[HSEsol] Zr3In2Si [P4/mmm], keeping the Zr3In2Al lattice: DOS within ~0.2 eV of E_F = 0.457 states/eV per atom
[DFT (PBEsol)] ordered In0.75Al0.25P [R3m]: V/N = 24.1 Å^3/atom
[DFT (PBEsol)] SrZrPt2Zn2 [P-3m1]: V/N = 20.2 Å^3/atom
[DFT (PBEsol)] SrAu5 [P6/mmm] (remark: without LO-TO splitting): top zone-centre optical mode = 182 cm^-1